Calculated properties

When interstitial Te in zinc-blende CdTe [F-43m] (charge +2) is calculated with r²SCAN (remark: such values missed their lab check, which had only other elements; metastable, as the same atoms form a lower defect), the ΔE_B(Te 3d) w.r.t. perfect bulk (initial-state approx., 1 atom, 5.3 Å from defect center) is 0.58 eV and the ΔE_B(Cd 3d) w.r.t. perfect bulk (initial-state approx., 1 atom, 5.5 Å from defect center) is 0.60 eV.